First-principles data

* Ti8C5O3 in R-3m, neutral O vacancy, 32-atom cell, from the pure elements: SevenNet-l3i5 (machine-learned potential) formation energy 4.97 eV
* GaAl5As3Sb3 in Pm, neutral Sb vacancy (site 2 of 3), 24-atom cell, from the pure elements: PET-OMat-S (machine-learned potential) formation energy 2.91 eV
* AlAs4In3 in R3m, neutral As_i center, 48-atom cell, from the pure elements: r2SCAN+D3(BJ)-ATM (remark: doubtful: it includes the strain energy of another functional's geometry) formation energy 2.25 eV
* GeY2Zn3 in Fmmm, neutral Va_Y center (next to 4 Ge and 8 Zn), 36-atom cell, from the pure elements: r2SCAN formation energy 3.29 eV